Simulation summary

crystal, symmetry, measured, method, result
rhombohedral yttrium hafnium boride (YHf₂B₆), "R3̄m, rhombohedral", -, PET-OMAD-S (machine-learned potential), volume 10.4 Å³ per atom
WC-type molybdenum monocarbide, -, MoC (hexagonal): resistivity 50 μΩ cm, r2SCAN, resistivity at 300 K 8.5 μΩ cm
cubic potassium lithium iodide (K₃LiI₄), "Pm3̄m, cubic", -, PBEsol, hole mass (harmonic mean over directions) 0.893 m_e; shear modulus (Hill average) 6.80 GPa; Young's modulus (Hill average) 17.49 GPa; highest zone-centre vibration of the computed cell 128.8 cm⁻¹; Poisson's ratio (Hill average) 0.286; longitudinal speed of sound in a polycrystal 2.620 km/s
trigonal indium gallium nitride (InGaN₂), "P3m1, trigonal", -, LDA, volume 13.2 Å³ per atom